First-principles data

- chlorine solute at the Σ3[1$\bar{1}$0](112) symmetrical tilt grain boundary in body-centered cubic molybdenum, 1 solute atom per 0.73 nm²: PBEsol (remark: the same calculation in r2SCAN missed its lab check) segregation energy at the preferred site with respect to the substitutional position in bulk Mo (negative = exothermic) -0.50 eV